When H interstitial in amorphous In-Ga-Zn-O (In:Ga:Zn = 2:1:1) (charge -1, hydroxyl O bonded to Zn at 2.03 Å and In at 2.12 and 2.59 Å, next O at 2.32 Å from H) is calculated with r2SCAN (remark: a learned potential made the glass; this method's wavenumbers just missed their lab check), the harmonic O-H stretch wavenumber is 3580 cm-1, the O-H bond length is 0.975 Å and the Bader charge of H is 0.59 e.
We ran ωB97M-V//ωB97X-D3(BJ) on the gas-phase EI fragmentation pathway Ge(OH)₄ + e⁻ → [Ge(OH)₃]⁺ + OH + 2e⁻ (remark: not checked against measurements) and found that its thermochemical threshold energy at 0 K is 12.11 eV.
We ran scalar-relativistic r2SCAN on an isolated pair of neutral Be and B atoms (lowest electronic state found) and found that its highest occupied orbital energy (1.2 Å apart) is -5.44 eV, its highest occupied orbital energy (1.3 Å apart) is -5.66 eV, its highest occupied orbital energy (1.4 Å apart) is -5.49 eV and its highest occupied orbital energy (1.5 Å apart) is -5.28 eV.
We ran r2SCAN-D4//ωB97X-D3(BJ) on gaseous BH(NMe3) (name: hydrido(trimethylamine)boron) (remark: not checked against measurements; a ground state's spin is unsure) and found that its vertical ionization energy is 5.84 eV and its adiabatic ionization energy is 5.39 eV.
We ran RPBE ΔSCF on r2SCAN+rVV10 geometries on an O atom (bonded to C, and to Si of the surface; O-C 1.36 Å, O-surface Si 1.71 Å) of intact adsorbed Mo(CO)6 on clean (010) face of orthorhombic NiSi (Pnma, shortest axis b) (adsorbed at an areal density of 0.89/nm²) (remark: not checked against measurements; the thin slab distorts; the surface is metastable, as it has a lower form; at best metastable, as a reacted form is lower; a bond of the surface opens) and found that its core-level O 1s binding-energy shift (relative to O bonded to C in gaseous hexacarbonylmolybdenum, after adding the adsorbate-free surface's work function) is -3.63 eV.
When a C atom (bonded to H, 2 C and Y; C-C 1.41 to 1.42 Å, C-Y 2.65 Å; one of 6 alike) of gaseous tris(methylcyclopentadienyl)yttrium (Y(MeCp)3) (isolated-molecule calculation) is calculated with PBEsol ΔSCF on r2SCAN+rVV10 geometries (remark: its lab check passed, but lacked some of these elements), the core-level C 1s binding energy (from the vacuum level, calibrated to one measured line) is 289.52 eV and the core-level C 1s binding-energy shift (relative to C bonded to 4 H in gaseous CH4) is -1.32 eV.
When the dissociation of adsorbed cyclo[C(CH₂CH₃)(SiI)CHCHCHCH] into adsorbed EtCp and SiI on the Si-terminated IrSi(011) surface (lattice parameters b < a < c) is calculated with r2SCAN+rVV10//rev-vdW-DF2 (remark: the same calculation in rev-vdW-DF2 missed its lab check), the activation barrier from the adsorbed reactant is 0.94 eV.
When the reactant complex of the gas-phase reaction MoO2Br2 + cyclo[NHSiH2NHSiH2] → MoO2(cyclo[NSiH2NHSiH2])Br + HBr (singlet; second reactant: a molecular model of a silazane ring of two Si; surface modeled: silicon nitride) is calculated with ωB97M-V//ωB97X-D3(BJ) (remark: not checked against measurements; a structure keeps a stray imaginary mode), the enthalpy at 298 K relative to the separated reactants is -56.0 kJ/mol.
When CCHC adsorbed on the Ru(0001) surface is calculated with RPBE//rev-vdW-DF2 (remark: the same calculation in rev-vdW-DF2 missed its lab check), the formation energy (against CH4(g) and H2(g)) is 4.30 eV.
We ran scalar-relativistic Hartree-Fock on the O + Si system (two neutral atoms in free space) (lowest-energy state found, with respect to the isolated atoms) (remark: not checked against measurements) and found that its interaction energy (0.8 Å apart) is 72.33 eV, its interaction energy (0.9 Å apart) is 38.95 eV, its interaction energy (1 Å apart) is 18.40 eV, its interaction energy (1.1 Å apart) is 6.553 eV, its interaction energy (1.2 Å apart) is 0.043 eV and its interaction energy (1.3 Å apart) is -3.244 eV.
When the Sn_W defect in bcc wolfram is calculated with PBEsol (remark: this method missed its lab check), the isotropic principal value of the elastic dipole (positive if it expands the crystal) is 6.9 eV.
When HNMe2 adsorbed on β-Si3N4(0001) with 6.0 F and 6.0 NH per nm² (coverage 0.67 per nm², intact) is calculated with r2SCAN+rVV10, the deformation energy of the surface is 0.05 eV, the deformation energy of the adsorbate is 0.00 eV, the interaction energy of the deformed adsorbate and surface is -0.59 eV and the nonlocal dispersion term of the adsorption energy is -0.22 eV.